a (110)-oriented PdNi4 surface (#87) (12.0 Å film) was studied in r²SCAN, where its density of states within about 0.2 eV of the Fermi level equals 1.173 states/eV per atom, its spin polarisation near the Fermi level equals -74.56 % and its largest spin moment on one atom equals 1.075 μB. Within HSE, AuCu4 (#71) is found to have a density of states within about 0.2 eV of the Fermi level of 0.207 states/eV per atom. a (11-20)-oriented EuAuAs surface (#194) (6.6 Å film) was studied in HISS, where its density of states within about 0.2 eV of the Fermi level equals 0.082 states/eV per atom, its spin polarisation near the Fermi level equals 70.88 % and its largest spin moment on one atom equals 6.970 μB. a (010)-oriented Ge2Si2C surface (#8) (5.4 Å film) was studied in HSE, where its density of states within about 0.2 eV of the Fermi level equals 0.254 states/eV per atom. a (100)-oriented Ag3Te surface (#139) (6.4 Å film) was studied in HSE, where its density of states within about 0.2 eV of the Fermi level equals 0.150 states/eV per atom. BaCa2Mg (#123) was studied in r²SCAN, where its density of states within about 0.2 eV of the Fermi level equals 1.213 states/eV per atom and its mean Fermi velocity equals 2.854 10⁵ m/s. Ba2Zn (#140) was studied in LDA, where its density of states within about 0.2 eV of the Fermi level equals 0.987 states/eV per atom. A (100)-oriented slab of MgHfBi (about 11 Å thick ({110} on the underlying tetragonal axes)) was studied in BLYP, where its density of states within about 0.2 eV of the Fermi level equals 0.466 states/eV per atom.